rev-vdW-DF2 gives WMoS3Se (P3m1) (+3.6% uniaxial strain along [0001]) a volume of 19.2 Å3/atom.

vdW-DF2 gives AlCl3 (R-3, #148) (remark: without LO-TO splitting) a highest optical phonon frequency at Γ of 406 cm-1.